Simulation summary

the Zr-Ti-Ni compound ZrTi₂Ni₂ (space group P4/mbm) was studied in r²SCAN, where its C_abs/V of a small sphere in water (400–700 nm) equals 13 μm²/μm³ and its C_abs/V of a small sphere in water (700–1350 nm) equals 4.0 μm²/μm³.

the Ba-Ru-Ga compound Ba₃Ru₄Ga₄ (space group I4̄3m) was studied in r²SCAN, where its C_abs/V of a small sphere in water (400–700 nm) equals 20 μm²/μm³ and its C_abs/V of a small sphere in water (700–1350 nm) equals 5.1 μm²/μm³.

Within r²SCAN, the Pd-Cu-Sn compound Pd₁₂Cu₃Sn (space group P4/mmm) is found to have a C_abs/V of a small sphere in water (400–700 nm) of 18 μm²/μm³ and a C_abs/V of a small sphere in water (700–1350 nm) of 3.7 μm²/μm³.

Within r²SCAN, Y2IrPd3Ga4 (space group P-4m2) is found to have a C_abs/V of a small sphere in water (400–700 nm) of 26 μm²/μm³ and a C_abs/V of a small sphere in water (700–1350 nm) of 5.3 μm²/μm³.

the platinum tin antimonide Pt₉SnSb₂ (space group P2/m) was studied in r²SCAN, where its C_abs/V of a small sphere in water (400–700 nm) equals 9.1 μm²/μm³ and its C_abs/V of a small sphere in water (700–1350 nm) equals 3.3 μm²/μm³.

Within r²SCAN, the copper scandium selenide CuSc₂Se₄ (space group Fd3̄m) is found to have a C_abs/V of a small sphere in water (400–700 nm) of 8.8 μm²/μm³ and a C_abs/V of a small sphere in water (700–1350 nm) of 16 μm²/μm³.

Within r²SCAN, the barium gold aluminum silicide BaAuAl₂Si (space group I4mm) is found to have a C_abs/V of a small sphere in water (400–700 nm) of 12 μm²/μm³ and a C_abs/V of a small sphere in water (700–1350 nm) of 7.3 μm²/μm³.

the Cr-Co-Ir compound Cr₂CoIr (space group P4/mmm) was studied in r²SCAN, where its C_abs/V of a small sphere in water (400–700 nm) equals 8.1 μm²/μm³ and its C_abs/V of a small sphere in water (700–1350 nm) equals 4.1 μm²/μm³.

Within r²SCAN, the La-Ag-Au compound La₂Ag₃Au₄ (space group Fmmm) is found to have a C_abs/V of a small sphere in water (400–700 nm) of 23 μm²/μm³ and a C_abs/V of a small sphere in water (700–1350 nm) of 6.4 μm²/μm³.

Within r2SCAN+rVV10, KNpS3 (space group Pm-3m) is found to have a C_abs/V of a small sphere in water (400–700 nm) of 14 μm²/μm³ and a C_abs/V of a small sphere in water (700–1350 nm) of 9.4 μm²/μm³.

the Mg-Ti-Pt compound Mg₂TiPt₉ (space group P4/mmm) was studied in r²SCAN, where its C_abs/V of a small sphere in water (400–700 nm) equals 10 μm²/μm³ and its C_abs/V of a small sphere in water (700–1350 nm) equals 3.5 μm²/μm³.

the barium platinum oxide Ba₂PtO₄ (space group I4/mmm) was studied in r²SCAN, where its C_abs/V of a small sphere in water (400–700 nm) equals 14 μm²/μm³ and its C_abs/V of a small sphere in water (700–1350 nm) equals 15 μm²/μm³.